Simulation summary

formula; case; theory; remark; result
reaction Nb(N(CH3)2)5* → Nb(CH3NCH2)(N(CH3)2)4* + H* on Si-terminated NbSi2(10-12); -; rev-vdW-DF2; this method missed its lab check; "activation barrier from the adsorbed reactant 0.30 eV; energy of the transition state relative to the gas-phase reactant -0.67 eV"
the reaction POF3* → PF3* + O* on Mo(110); -; rev-vdW-DF2; this method missed its lab check; "activation barrier from the adsorbed reactant 0.05 eV; energy of the transition state relative to the gas-phase reactant -1.71 eV"
CH3CH* → CH3* + CH* on Al/Rh-terminated RhAl(110); -; r2SCAN+rVV10//rev-vdW-DF2; the same calculation in rev-vdW-DF2 missed its lab check; activation barrier from the adsorbed reactant 1.43 eV
reaction Al(Me-amd)I* → AlI* + Me-amd* on Al-terminated θ-CuAl2(001); Me-amd: N,N'-dimethylacetamidinate; r2SCAN+rVV10//rev-vdW-DF2; the same calculation in rev-vdW-DF2 missed its lab check; activation barrier from the adsorbed reactant 0.51 eV
Ir(cyclo[CCHCHCHCH])* dissociation on Al/Ir-terminated IrAl(110) (yielding Ir* + cyclo[CCHCHCHCH]*); -; RPBE//rev-vdW-DF2; -; activation barrier from the adsorbed reactant 1.43 eV
SiH3I(ads) → SiH2I(ads) + H(ads) on Si-terminated Mo3Si(110); -; r2SCAN+rVV10//rev-vdW-DF2; "the same calculation in rev-vdW-DF2 missed its lab check; it probably has a faster way to split; the top lies below the separated reactants or products"; "activation barrier from the adsorbed reactant 0.17 eV; energy of the transition state relative to the gas-phase reactant -1.67 eV"
CHC* → CH* + C* on Si-terminated IrSi(011) (b < a < c setting); -; rev-vdW-DF2; "this method missed its lab check; the barrier may be too low, as DFT didn't follow the whole path"; activation barrier from the adsorbed reactant 2.50 eV
the reaction SiH2F* → SiHF* + H* on Si-terminated CoSi2(111); -; RPBE//rev-vdW-DF2; -; activation barrier from the adsorbed reactant 0.18 eV
reaction AlH3(N(CH3)3)* → AlH2(N(CH3)3)* + H* on Al/Ni-terminated NiAl(110) precovered with 3.2 CH2CHCH2 per nm²; 0.94 nm² surface supercell; optB88-vdW//rev-vdW-DF2; the same calculation in rev-vdW-DF2 missed its lab check on clean surfaces' barriers; "activation barrier from the adsorbed reactant 0.16 eV; energy of the transition state relative to the gas-phase reactant -1.28 eV; energy of the transition state less that on the clean surface, both relative to the gas 0.44 eV"
reaction Ni(acac)* → Ni(CH3C(O)CHC(CH2)O)* + H* on Ni/Si-terminated NiSi(111); acac: acetylacetonate; optB88-vdW//rev-vdW-DF2; "the same calculation in rev-vdW-DF2 missed its lab check; the barrier may be far too high, as the path may not begin at the reactant's lowest pose"; activation barrier from the adsorbed reactant 1.17 eV
the reaction SiH3Br* → SiH3* + Br* on Si-terminated hexagonal MoSi2(10-11); -; rev-vdW-DF2; "this method missed its lab check; the saddle is mainly another motion than the bond's breaking; further bonds break past the saddle"; "activation barrier from the adsorbed reactant 0.21 eV; energy of the transition state relative to the gas-phase reactant -0.19 eV"
decomposition of adsorbed CH3C(C)CHC(C)CH3 to adsorbed CH3C(C)CH and adsorbed CH3CC on Ru(0001) with 9.8 preadsorbed O atoms per nm²; 1.02 nm² surface supercell; r2SCAN+rVV10//rev-vdW-DF2; "the same calculation in rev-vdW-DF2 missed its lab check on clean surfaces' barriers; the barrier may be too high, as the path starts above the reactants' lowest state"; "activation barrier from the adsorbed reactant 2.53 eV; reverse activation barrier from the separately adsorbed products 1.55 eV; energy of the transition state less that on the clean surface, both relative to the gas 2.52 eV"
CHCC(ads) → CH(ads) + C2(ads) on C49-TiSi2(021) (Si termination, a < c < b); -; optB88-vdW//rev-vdW-DF2; the same calculation in rev-vdW-DF2 missed its lab check; activation barrier from the adsorbed reactant 1.51 eV
the reaction Al(CH3)I* → Al(CH3)* + I* on Al-terminated Al3Ta(110); -; RPBE//rev-vdW-DF2; the saddle has no imaginary mode on a rigid slab; activation barrier from the adsorbed reactant 0.25 eV
Ru(C2H5)F4(ads) → Ru(C2H4)F4(ads) + H(ads) on Al-terminated RuAl(100); -; RPBE//rev-vdW-DF2; -; activation barrier from the adsorbed reactant 2.47 eV
surface reaction Rh(CH2CHCH2)(CO)2_ads → Rh(CO)2_ads + CH2CHCH2_ads over Rh(111); -; RPBE//rev-vdW-DF2; DFT didn't follow the whole path; "activation barrier from the adsorbed reactant 0.93 eV; energy of the transition state relative to the gas-phase reactant -0.70 eV"